Computed values

Q: What does HSE give for a Pt atom occupying a Hf lattice site (Pt_Hf) in ZrHfO4 (#7) (polar orthorhombic phase, Hf and Zr in alternate (001) planes, charge +1, spin 1/2, about C1 symmetry, nucleus: Zr with 7 O at 2.01 to 2.38 Å, 2.38 Å from the atom with the most spin) (remark: hardly checked against measurements for such a metal; the isotropic part is numerically unsure by about 3 MHz; the isotropic part lacks core polarization)?
A: The ⁹¹Zr Fermi contact term A_iso is 6.12 MHz.

Task: estimate the DD-PBE0 on HSE06 geometries result for the Ta-N pair (Ta_Zr–N_O) in monoclinic ZrO2 (#14) (charge -1, spin 1/2, on the O site with 4 Zr at a mean 2.21 Å, about C1 symmetry, nucleus: Zr with 6 O at 2.08 to 2.29 Å and 1 N at 2.12 Å, 3.93 Å from the atom with the most spin) (remark: hardly checked against measurements for such a metal; the isotropic part is numerically unsure by about 3 MHz; the isotropic part lacks core polarization).
Answer: ⁹¹Zr Fermi contact term A_iso -2.30 MHz